Simulation summary

## Rb2NbF2Br4 (space group C2/m), (110) surface, film thickness 11.9 Å
WC results
remark: doubtful: a missing or small moment may come from starting with too little spin, or none
work function: 3.9 eV

## CoAgAl2 (space group Fm-3m), (110) surface, film thickness 8.5 Å
r2SCAN meta-GGA results
surface energy: 1.1 J/m2

## Ni6Zn2Ge, (10-10) film, about 12 Å thick (on the ordered crystal's own axes)
AM05 results
density of states within about 0.2 eV of the Fermi level: 0.861 states/eV per atom

## ZrNbMn2 (space group P4/mmm), (110) surface, film thickness 6.5 Å
DFT (PBEsol) results
mean distance to the nearest neighbour: 2.590 Å
distance between the film's outermost nuclei: 4.768 Å
shortest distance between two atoms: 2.497 Å

## elpasolite-type K2LiFeF6 (space group Fm-3m), neutral K vacancy defect (Vac_{K}), supercell size: 30 atoms
r2SCAN meta-GGA results
mean outward shift of the defect site's first shell of neighbours: 0.036 Å
largest shift of a host atom: 0.134 Å

## MoN (space group P31c), Cu atom occupying a Mo lattice site (Cu_{Mo}) (site 1 of 2), site fraction 1/16
HSE06 hybrid DFT results
density of states within about 0.4 eV of the Fermi level: 0.281 states/eV per atom

## Pd4Te (space group Fdd2), (010) surface, film thickness 6.6 Å
TM results
remark: doubtful: it includes the strain energy of another functional's geometry
surface energy: 1.5 J/m2

## AsNbO4 (space group P21), Ge substituting for As, 1 in 4
HLE16 results
calculated widest gap near the Fermi level: 2.091 eV
calculated gap between filled and empty levels: 2.091 eV

## SrAgCrSe3 (space group P21/m)
MVS results
largest spin moment on one atom: 3.331 μB

## La8SiGeP4Se2 (space group P-1)
optPBE-vdW results
remark: doubtful: it includes the strain energy of another functional's geometry
energy of mixing from La4GeP2Se and La4SiP2Se in the P-1 structure: -1.021 meV/atom

## UAs2 (space group P4/nmm), (100) surface, 5.9 Å film
DFT-LDA results
magnetic moment: 0.5 μB/atom

## ZnAlPS (space group R3m), (11-20) surface, film thickness 17.2 Å
HISS results
remark: doubtful: it includes the strain energy of another functional's geometry
surface energy: 0.8 J/m2